Computed values

At the LDA level, AlInNSb [P3m1, no. 156] shows an electronic density of states near the Fermi level (within about 0.4 eV) of 0.166 states/eV per atom.
At the evGW@r²SCAN level, Zn-site Ga in ZnRb2AsH [P21/m, no. 11] (1 in every 6 substituted) shows a theoretical width of the largest electronic gap close to E_F of 1.837 eV and a theoretical occupied-unoccupied gap of 1.837 eV.